Simulation summary

compound; symmetry; system; theory; remark; result
LuMg2O2(BO3); Pbam; (201) surface; r2SCAN+rVV10; may be polar; surface energy γ 1.39 J/m2
tetragonal Co3In6Te; I4/mmm; -; DFT-r2SCAN; -; "crystal density 8.26 g/cc; ΔE vs. competing phases 147 meV atom⁻¹; cohesion energy 3.04 eV/atom; DOS(EF) 0.31 per eV per atom"